| Formula | Case | Theory | Remark | Result |
|---|---|---|---|---|
| bare Mo(110) | reaction Mo(CO)6 → Mo(CO)5* + CO* at a full inhibitor layer of 2,2,6,6-tetramethyl-3,5-heptanedione (enol) (bound by Hthd → C11H19O2* + ½ H2; 1.3 per nm²), 1.54 nm² cell | rev-vdW-DF2//r2SCAN+rVV10 | not checked against measurements | reaction energy to the adsorbed products, relative to the separated reactants -4.00 eV |
| β-Si3N4 (0001) surface with NH2 and NH densities of 6.0 and 6.0 nm⁻², respectively | reaction N-H* + CoCp2 → N-Co(C5H5)* + CpH (first ligand exchange), 1.50 nm² supercell | RPBE//r2SCAN+rVV10 | not checked against measurements; its electronic state is in doubt | E(separated products) − E(separated reactants) 1.66 eV; reaction energy from separated reactants to separated products, best site found 1.83 eV; desorption energy of the gaseous product -0.87 eV |
| AlH(CH3)F* → Al(CH3)F* + H* on the Al-terminated Al3Ta(110) surface | - | RPBE//rev-vdW-DF2 | this method puts whole depositions too far uphill | reaction energy for separately adsorbed reactants and products 0.62 eV |
| amorphous WO3, OH coverage 4.1 nm⁻² (native WOx model) | reaction hexyne → C6H9* + H* (by C-H scission; hexyne = 3-hexyne), surface cell area 1.46 nm² | optB88-vdW//r2SCAN+rVV10 | not checked against measurements; one patch of a glass that a learned potential made | reaction energy to the adsorbed products, relative to the separated reactants 0.47 eV |
| SiCl2(CH3)2* dissociation into SiCl2CH3* and CH3* on Ru(0001) | - | r2SCAN+rVV10//rev-vdW-DF2 | not checked against measurements | reaction energy for separately adsorbed reactants and products -1.53 eV |
| the reaction SiF3CH3* → CH3* + SiF3* on Si-terminated NiSi2(111) | - | optB88-vdW//rev-vdW-DF2 | not checked against measurements | reaction energy for separately adsorbed reactants and products -0.51 eV |
| *CNH2 → *CNH + *H on the Al/Ni-terminated NiAl(110) facet | - | optB88-vdW//rev-vdW-DF2 | not checked against measurements | reaction energy for separately adsorbed reactants and products -0.15 eV |
| cyclo[C(CH)CHCHCHCH](ad) → CHCHCHCHCCH(ad) on PtSi(011) (Si-terminated, axes b < a < c) | - | RPBE//rev-vdW-DF2 | not checked against measurements | reaction energy for separately adsorbed reactants and products 0.33 eV |
| bare TiN(100) | reaction MoF6 → MoF5* + F* at a full inhibitor layer of bis(dimethylamino)dimethylsilane (bound by SiMe2(NMe2)2 → SiC4H12N* + C2H6N*; 1.1 per nm²), less one molecule per cell,, 1.78 nm² cell | optB88-vdW//r2SCAN+rVV10 | not checked against measurements | reaction energy to the adsorbed products, relative to the separated reactants -6.53 eV |
| H-covered Ge(001)-2×1 | reaction H* + H* → H2(g) (recombinative desorption; both atoms leave one Ge atom) with both atoms from the first of two neighbouring top atoms that aren't dimerised (GeH-H and GeH-H), 2.56 nm² cell | ωB97M-V//r2SCAN+rVV10 with a CCSD(T) cluster correction | not checked against measurements | reaction energy with products at infinite separation 1.14 eV; pre-desorption reaction energy (to adsorbed products) 1.22 eV |
| the reaction cyclo[C(CH3)CH2CH2CH2CH2]* → cyclo[C(CH3)CH2CH2CH2CH]* + H* on Ir(211) | - | RPBE//rev-vdW-DF2 | not checked against measurements | reaction energy for separately adsorbed reactants and products -0.92 eV |
| reaction SiN(C(CH3)(NCH3))(CH3)* → Me-amd* + Si* on Sc/Si-terminated ScSi(010) (axes c < a < b) | Me-amd: N,N'-dimethylacetamidinate | r2SCAN+rVV10//rev-vdW-DF2 | not checked against measurements; the program warned about an electronic state | reaction energy for separately adsorbed reactants and products -1.27 eV |
| amorphous TiO2 with 4.1 OH per nm² | reaction O-H* + Hf(NMe2)4 → O-Hf(NMe2)3* + HNMe2 (Hf(NMe2)4 = tetrakis(dimethylamido)hafnium) at a full inhibitor layer of bis(dimethylamino)dimethylsilane (bound by SiMe2(NMe2)2 + H* → SiC4H12N* + C2H7N; 2.0 per nm²), less one molecule per cell,, 1.46 nm² cell | rev-vdW-DF2//r2SCAN+rVV10 | not checked against measurements; one patch of a glass that a learned potential made | reaction energy to the adsorbed products, relative to the separated reactants -1.76 eV; E(separated products) − E(separated reactants) -1.22 eV |
| SiO2(101) surface (α-cristobalite) bearing 4.9 OH/nm² as single silanols | reaction O-Ta(NMe2)4* + H → O-Ta(NMe2)3* + HNMe2 (ligand's removal by a hydrogen atom; following O-H* + Ta(NMe2)5 → O-Ta(NMe2)4* + HNMe2; the grafted Ta is bonded to one O of the surface), 1.63 nm² supercell | r2SCAN+rVV10 | not checked against measurements; other bonds change too | E(separated products) − E(separated reactants) -0.91 eV; pre-desorption reaction energy, from separated reactants to adsorbed products -1.78 eV; desorption energy of the gaseous product 0.87 eV |
| silicon (100)-(2×1) with a single fluorine on each dimer atom | etch step F(g) → F (on its neighbour Si), with the surface's Si-Si parted (the first reaction of F• near the Ge-Si back bond of (*Si)2GeF2; once the site has reacted with 1 F2; Ge in place of the reacting Si atom), 1.18 nm² supercell | RPBE//r2SCAN+rVV10 | not checked against measurements | energy of the product relative to the separated reactants -2.87 eV |
| bimolecular step Ti(N(CH3)2)2Cl2(ad) + AlCl3(ad) → Ti(N(CH3)2)2Cl(ad) + AlCl4(ad) on the Al-terminated Al3Ti(110) slab | - | rev-vdW-DF2 | this method puts whole depositions too far uphill | reaction energy for separately adsorbed reactants and products 0.48 eV |
| bond cleavage in adsorbed NH3 yielding NH2* + H* on the Mo/Si termination of tetragonal MoSi2(110) | - | optB88-vdW//rev-vdW-DF2 | not checked against measurements | reaction energy for separately adsorbed reactants and products 0.06 eV |
| reaction Si(CH3)2(OCH(CH2N(CH3)2)(CH3))* → dmap* + Si(CH3)2* on Cu(111) | dmap: 1-dimethylamino-2-propoxide | optB88-vdW//rev-vdW-DF2 | not checked against measurements | reaction energy for separately adsorbed reactants and products 0.83 eV |
| clean C54-TiSi2(001) | reaction BuPO3H2 → C4H10O3P* + H* (by C-H scission; BuPO3H2 = butylphosphonic acid), surface cell area 1.57 nm² | RPBE//r2SCAN+rVV10 | not checked against measurements; other bonds change too; the slab has a lower form | reaction energy to the adsorbed products, relative to the separated reactants 0.24 eV |
| non-crystalline Ta2O5 with 4.7 surface OH groups per square nanometer | reaction [C2H5O]* + Ru(tmm)(CO)3 → [C2H5O]Ru(tmm)(CO)2* + CO (Ru(tmm)(CO)3 = tricarbonyl(trimethylenemethane)ruthenium) at a full inhibitor layer of ethanol (bound by EtOH + OH* → C2H5O* + H2O; 4.7 per nm²), surface cell area 1.27 nm² | HSE06-D3(BJ)//r2SCAN+rVV10 | not checked against measurements; one patch of a glass that a learned potential made; the slab has a lower form | E(separated products) − E(separated reactants) 1.70 eV |
| Ta(NH)I2_ads → Ta(HI)NI_ads on TaN(10-11) (ε phase, N surface termination) | - | rev-vdW-DF2 | this method puts whole depositions too far uphill | reaction energy for separately adsorbed reactants and products 1.98 eV |
| hydrogenated amorphous silicon carbonitride (SiCN:H) with 21% H (modelled as Si46N32C26H28) | reaction Si-H + H2O → Si-OH + H2 of one molecule with one Si-H bond, lowest found in a search over such bonds | r2SCAN+rVV10 | this method missed its lab check on reaction energies; the glass is a bond-switching model; this glass's gap and easiest reactions may be those of defects | E_products − E_reactants (free molecule and empty glass as reactants, byproduct removed to the gas phase) -1.37 eV |
| amorphous HfO2 with 6.7 OH per nm² | reaction O-H* + HfCp(NMe2)3 → O-Hf(C5H5)(NMe2)2* + HNMe2 (HfCp(NMe2)3 = (cyclopentadienyl)tris(dimethylamido)hafnium) at a full inhibitor layer of pyrrole (bound by pyrrole + OH* → C4H4N* + H2O; 3.3 per nm²), less one molecule per cell,, 1.19 nm² cell | r2SCAN+rVV10 | not checked against measurements; one patch of a glass that a learned potential made; the separated products may be too high | E(separated products) − E(separated reactants) -1.13 eV |
| the reaction CCN* → CN* + C* on Ni/Si-terminated NiSi(111) | - | r2SCAN+rVV10//rev-vdW-DF2 | not checked against measurements; the surface itself rearranges | reaction energy for separately adsorbed reactants and products 0.80 eV |